compound	case	theory	net number of unpaired spins (2.8 Å apart)
isolated neutral Ta–Hg atom pair	lowest electronic state found, spin-unrestricted	scalar-relativistic r2SCAN	3